| Crystal | Space group | Theory | K_0 [GPa] |
|---|---|---|---|
| Sc4PSb3 | Cmmm | MACE-MPA-0 (machine-learned potential) | 71 |
| LaFeF6 | Fm-3m | CAM-B3LYP | 82 |